Simulation summary

* aqueous conversion of [Zr(C2H3O2)(OH)(H2O)5]²⁺ (dodecahedral, singlet, ligand bound by 2 carboxyl O) to [Zr(C2H3O2)(OH)(H2O)6]²⁺ (dodecahedral, singlet, ligand bound by 1 carboxyl O), balanced by liquid water; ligand, in any protonation state: acetate: r²SCAN-D4/SMD//B3LYP-D4 with no outer waters (remark: not checked against measurements) standard-state Gibbs free energy change (25 °C) 17.1 kJ/mol
* amorphous InGaZnO4 (cooled at 270 K/ps), O atom (neighbours Ga at 1.82 Å (which has 5 O), Ga at 1.94 Å (5 O), In at 2.18 Å (6 O)), defect-free, quenched sample 5, rearranged to a lower form, 1 eV broadening, energy scale calibrated to ZnO's measured peak: r²SCAN with a full core hole (remark: not checked against measurements; a learned potential made the glass) O K-edge absorption cross section at the 1st of 2 peaks 0.99 Mb, O K-edge XANES peak height (absolute cross section, 2nd of 2 peaks) 0.78 Mb
* monoclinic ZrO2, titanium-silicon pair (Ti_Zr–Si_Zr), charge -1, spin 1/2, about C1 symmetry, nucleus: Ti with 7 O at 2.01 to 2.37 Å and 1 Si at 2.84 Å, part of the defect and with the most spin: HSE06 hybrid DFT integrated spin magnetization in the atom's Voronoi volume 0.903 electrons, l = 0 projected spin population in the atom's PAW sphere 0.005 electrons, p contribution to the site's PAW-sphere spin magnetisation 0.007 electrons, d-projected spin magnetization within the atom's PAW sphere 0.868 electrons
* a single Au adatom at a close-packed step of V(110): transition-state theory on RPBE with PBEsol's prefactor (remark: the same calculation in r2SCAN+rVV10 missed its lab check on barriers; the program warned about an electronic state) downhill hop rate across the step edge, per path, 25 °C 5200 s⁻¹, downhill hop rate across the step edge, per path, 100 °C 250000 s⁻¹, downhill hop rate across the step edge, per path, 250 °C 2.1e+07 s⁻¹, downhill hop rate across the step edge, per path, 400 °C 2.5e+08 s⁻¹
* amorphous indium gallium zinc oxide with an atomic ratio of In:Ga:Zn = 2:3:1, O atom (bonded to 2 In and 1 Ga; 3.23 Å from the defect) at an O vacancy (charge +2; the missing O was bonded to 2 In and 2 Ga; nearest metals Ga at 2.1 Å, In at 2.3 Å, Ga at 2.4 Å, In at 2.7 Å and Ga at 3.3 Å): LAK on r²SCAN geometries (remark: such values missed their lab check; a learned potential made the glass) C_Q (e²qQ/h) of ¹⁷O 3.46 MHz
* sphalerite-type AlN with Sb occupying 4.17% of the cation sublattice, cell and ions relaxed to zero stress, single Al46Sb2N48 SQS cell: DFT-LDA (remark: not checked against measurements) cell parameter a 4.372 Å
* the reaction RuCl2* + H* → RuCl* + HCl* on Al/Ru-terminated RuAl(110): optB88-vdW//rev-vdW-DF2 (remark: the same calculation in rev-vdW-DF2 missed its lab check; the barrier may be too low, as DFT didn't follow the whole path; the saddle is mainly another motion than the bond's breaking) E_act vs. separately adsorbed reactants 2.02 eV
* Pd2Si [P-62m], He trapped at a vacancy of Si, the lowest of the inequivalent Si sites: PBEsol on rescaled r²SCAN geometries (remark: not checked against measurements) log₁₀(N_vac/N_host) for a trapped He fraction of 0.5 at T = 100 °C -18.5, log₁₀(N_vac/N_host) for a trapped He fraction of 0.5 at T = 400 °C -10.7, log₁₀(N_vac/N_host) for a trapped He fraction of 0.5 at T = 800 °C -7.1
* bixbyite Y2O3, vacancy-silicon pair (Va_Y–Si_Y), charge -1, spin 1/2, on the Y site with 6 O at a mean 2.28 Å and the Y site with 6 O at a mean 2.28 Å, about C1 symmetry, nucleus: Y with 6 O at 2.20 to 2.55 Å, 2.21 Å from the atom with the most spin: r²SCAN on HSE06 geometries (remark: this charge is never the stable one; the isotropic part lacks core polarization) ⁸⁹Y isotropic hyperfine coupling constant 8.53 MHz, A_dip(⁸⁹Y) (A∥ = A_iso + 2A_dip) -0.27 MHz
* polar orthorhombic (Pca21) HfO2 with Se on 3.12% of the anion sites, 0 GPa, relaxed Hf32O62Se2 supercell, single domain, 1-axis on the long axis, 3-axis on the polarization vector as defined from cubic fluorite: DFT (PBEsol) (remark: not checked against measurements) piezoelectric constant e33 -1.49 C/m2, piezoelectric constant e31 -1.22 C/m2, piezoelectric constant e32 -1.75 C/m2, piezoelectric constant e15 -0.20 C/m2, piezoelectric constant e24 0.65 C/m2
* clean Si(001)-2×1, band of the Si-Cl stretch of Cl bonded to Si (one mode per cell) at the reacting site after the step SiH3Cl(g) → SiH2Cl* + H* (at the two atoms of one dimer (bare Si and bare Ge)), 2.4 nm² cell: r²SCAN+rVV10 (remark: not checked against measurements; the product may have lower forms) absolute IR intensity A per cell (E-field perpendicular to the surface) 6.4 km/mol
* the reaction CH3OH* → CH2OH* + H* on Ir(211) precovered with 1.6 acac per nm², 1.82 nm² cell, acac: acetylacetonate: rev-vdW-DF2 (remark: this method missed its lab check on clean surfaces' barriers; the layer has a lower arrangement that the search missed; the layer rearranges into a higher form than its reference, and a lower one may exist; the search may have missed a lower arrangement of the layer; the clean surface's cell may differ in width) transition-state energy relative to that on the clean surface, both referenced to the gas phase 0.02 eV
* non-crystalline In-Zn oxide of metal composition In:Zn = 1:3, 18 In atoms, defect-free, melt-quenched sample 7: r2SCAN meta-GGA (remark: not checked against measurements; a learned potential made the glass) SD over atoms of the In 1s chemical shift (initial state) 0.31 eV, minimum minus mean In 1s binding energy in the initial-state approximation -0.70 eV, highest In 1s binding energy shift from the atoms' average in the initial-state approximation 0.43 eV
* C [Fd-3m], Mo on C's site, charge 0, spin 1, about Td symmetry, nucleus: C with 4 C at 1.52 to 1.54 Å, 5.07 Å from the atom with the most spin, mean of 12 alike: PBEsol on HSE06 geometries ¹³C Fermi contact term a 1.09 MHz, axial component b of the carbon-13 hyperfine tensor (A∥ = a + 2b) 0.14 MHz, integrated spin magnetization in the atom's Voronoi volume 0.001 electrons
* 4H-SiC(0001), with one OH on each top Si atom, band of the rock of CH3 bonded to N (mixed with the antisymmetric N-C stretch of CH3 bonded to N; the lower in wavenumber of 2 such; 9 modes per cell) at the reacting site after the step O-H* + Hf(NMe2)4 → O-Hf(NMe2)3* + HNMe2, 1.0 nm² cell: r²SCAN+rVV10 (remark: an idealized termination; the product may have lower forms) lowest harmonic frequency in the band 1069 cm⁻¹, ν̃_harm of the band's highest-wavenumber component 1151 cm⁻¹
* reaction Hf(CH3)2(Cp)* → Hf(CH3)2* + (Cp)* on Hf/N-terminated HfN(100): r²SCAN+rVV10//rev-vdW-DF2 (remark: this method puts whole depositions too far uphill) ΔE_rxn (species adsorbed separately) 0.49 eV
* β-Ga2O3 (C2/m) with substitutional Se_Ga at a concentration of 1.6×10²¹ cm⁻³ (4.17% of Ga sites), periodic array of neutral dopants, site beside 4 O, at the undoped r2SCAN lattice, lowest competing form, site symmetry 1: r2SCAN meta-GGA (remark: not checked against measurements) energy relative to the preferred form with site symmetry m 0.04 eV, mean Se nearest-neighbour bond length 2.011 Å, distance from Se to its closest neighboring atom 1.794 Å, longest Se nearest-neighbor bond length 2.331 Å, displacement of the Se atom from its ideal lattice site 0.46 Å
* non-crystalline In-Zn oxide of metal composition In:Zn = 1:1, In atom (bonded to 5 O; to 6 O without the defect; 2.60 Å from the defect) at an O vacancy (charge +2; the missing O was bonded to 4 In; nearest metals In at 2.6 Å, In at 2.7 Å, In at 2.7 Å, In at 2.8 Å and Zn at 3.4 Å): LAK on r²SCAN geometries (remark: such values missed their lab check, which had only other elements; a learned potential made the glass; includes a lasting rearrangement of the glass) quadrupole coupling constant C_Q of ¹¹⁵In -312 MHz
* [Ir(C2H3O2)(H2O)5]2+ cation in aqueous media, octahedral, singlet, ligand bound by 1 carboxyl O; ligand, in any protonation state: acetate: B3LYP-D4/C-PCM with no outer waters maximum harmonic vibrational wavenumber 3767 cm⁻¹
* amorphous indium gallium zinc oxide with an atomic ratio of In:Ga:Zn = 5:1:6, In atom (neighbours O at 2.02, 2.05, 2.06, 2.22 and 2.30 Å; nearest metal Zn at 2.84 Å; 3.43 Å from the defect) at an O vacancy (charge +2; the missing O was bonded to 2 In and 2 Zn; nearest metals In at 2.2 Å, Zn at 2.5 Å, Zn at 2.5 Å, Zn at 2.9 Å and Zn at 3.2 Å): r²SCAN ΔSCF (remark: not checked against measurements; a learned potential made the glass; includes a lasting rearrangement of the glass; without the cell's charged background, about 0.2 eV higher per unit of positive charge) In 3d chemical shift in binding energy, referenced to the average of all In sites in the defect-free film 0.23 eV
* SiO2(101) (α-cristobalite, single SiOH: 4.9 nm⁻²), C atom (bonded to 3 C and Sc; one of 2 alike) of intact adsorbed Sc(MeCp)3, adsorbate coverage of 0.61 per nm²: r²SCAN ΔSCF on r²SCAN+rVV10 geometries (remark: not checked against measurements; partly dissociated, with a bond stretched by over 18%) core-level C 1s binding-energy shift (relative to C bonded to 3 C and Sc in gaseous Sc(MeCp)3) -0.30 eV, initial-state part of the C 1s shift (relative to C bonded to 3 C and Sc in gaseous Sc(MeCp)3) 0.21 eV, final-state (screening) part of the C 1s shift (relative to C bonded to 3 C and Sc in gaseous Sc(MeCp)3) -0.51 eV
* gas-phase reaction CH3CH2NH2 → C2H5 + NH2: rev-vdW-DF2//PBE0-D3(BJ) (remark: not checked against measurements) enthalpy change for the reaction at 298 K 354.5 kJ/mol
* Ru(Me-amd)(CO) adsorbed on Ru(10-15) precovered with 11.8 O per nm², 1.35 nm² cell, Me-amd: N,N'-dimethylacetamidinate: optB88-vdW//rev-vdW-DF2 (remark: the same calculation in rev-vdW-DF2 missed its lab check on clean surfaces; the search may have missed a lower arrangement of the layer) ΔE_form, energy zero set by solid Ru and CH4, NH3, H2O and H2 gases 5.25 eV
* amorphous indium gallium zinc oxide with an atomic ratio of In:Ga:Zn = 1:4:1, O atom (bonded to 2 Ga and 2 Zn; 3.64 Å from the defect) at an O vacancy (charge +2; the missing O was bonded to 1 In and 3 Ga; nearest metals Ga at 2.1 Å, Ga at 2.2 Å, Ga at 2.3 Å, In at 2.5 Å and Ga at 3.1 Å): r2SCAN meta-GGA (remark: such values missed their lab check; a learned potential made the glass; includes a lasting rearrangement of the glass) C_Q (e²qQ/h) of ¹⁷O -2.47 MHz, EFG asymmetry parameter η 0.58
* an isolated pair of neutral Lu and Re atoms, lowest electronic state found, the interaction energy over the bare nuclei's repulsion: scalar-relativistic r²SCAN (remark: not checked against measurements) Coulomb screening factor for atoms 0.4 Å apart 0.0528, Coulomb screening factor for atoms 0.45 Å apart 0.0414, Coulomb screening factor for atoms 0.5 Å apart 0.0324, Coulomb screening factor for atoms 0.6 Å apart 0.0197, Coulomb screening factor for atoms 0.7 Å apart 0.0123, Coulomb screening factor for atoms 0.8 Å apart 0.00789
* gaseous Hf(OMe)3(OSiMe3), name: trimethoxo(trimethylsiloxo)hafnium: binary-encounter-Bethe (BEB) theory on G0W0 levels//ωB97X-D3(BJ) (remark: not checked against measurements) maximum total EI cross section 33.9 Å², peak position of the electron-impact ionization cross section 77 eV
* Si0.5Ge0.5(100)-(2×1), with one H on each dimer atom, then modified (added O: 3.3 per nm²), recoil ejection of SiO2 from the surface, kick along the outward normal to the group SiO2 as a whole with ligands that it shared with its neighbours, which has 1 Si-Ge, 1 Si-O and 2 O-Si bonds to the surface and whose Si lies 2.69 Å below the highest atom, 1.22 nm² cell at 0 K, one trajectory after a recoil of 16.15 eV, the departing fragment being the kicked atoms with any ligands that hung on them, less any that have broken away: r²SCAN molecular dynamics greatest force pulling the departing fragment back 7.98 eV/Å, rise of the leaving fragment at the point of greatest force pulling it back 0.53 Å
* reaction Ti(N(CH3)2)2Cl2* → Ti(N(CH3)2)2Cl* + Cl* on Si-terminated C54-TiSi2(111) precovered with 17.6 Ti per nm², slab area 1.36 × 10⁻¹⁴ cm² per cell: harmonic transition-state theory on optB88-vdW//rev-vdW-DF2 (remark: the same calculation in rev-vdW-DF2 missed its lab check on clean surfaces' barriers; the program warned about an electronic state; may be too fast, as any rise to the separated fragments isn't counted) log10 of the reactive sticking coefficient at 300 °C 0.0
* rupture of the Si–N linkage of SiF3–N(SiH3)2 (a molecular model of silicon nitride) on reaction with the F⁻ ion in water, 1 M etchant, 2 more waters treated explicitly, associative channel: DLPNO-CCSD(T)/CBS//B3LYP-D4 plus ωB97M-V/SMD solvation (remark: this method missed its lab check; no saddle was found, so a constrained structure stands in for it) Gibbs free energy change at 25 °C from the separated reactants to transition state 1 (Si-F bond-forming step) 34.7 kJ/mol
* monoclinic HfO2 [P21/c], S on O's site next to interstitial Li, charge +1, on the O site with 3 Hf at 2.04 to 2.14 Å, atom: Li with 4 O at 1.82 to 2.14 Å, 3 Hf at 2.49 to 2.83 Å and 1 S at 2.68 Å, part of the defect: r²SCAN ΔSCF (remark: such values missed their lab check, which had only other elements) Li 1s core-level binding energy shift relative to substitutional Li on the Hf site in charge state -3 1.28 eV, initial-state contribution to the Li 1s core-level shift relative to substitutional Li on the Hf site in charge state -3 2.03 eV, final-state component of the Li 1s CLS (vs. Li_Hf with q = -3) -0.75 eV
* N on Si's site near the interface of SiO2 on Si(001) (model 2), 3.1 Å into the Si from interface 1: HSE06 hybrid DFT (remark: one site in one model; shallow levels aren't counted) stable charge state at the Si VBM 1 e, thermodynamically stable charge state for EF at the Si CBM -1 e
* AlOs [Pm-3m], free-standing 0.64 nm thick (110) film, 3-atomic-layer-thick film: PBEsol on rescaled r²SCAN geometries (remark: this method missed its lab check on elements' work functions) Φ 4.95 eV